Compound	Space group	System	Theory	Remark	Surface energy [J/m2]
Ca$_{7}$Cd$_{4}$Sb$_{4}$Te$_{5}$	P$\bar{3}$m1, no. 164	(01$\bar{1}$5) surface	r2SCAN+rVV10	may be polar	0.57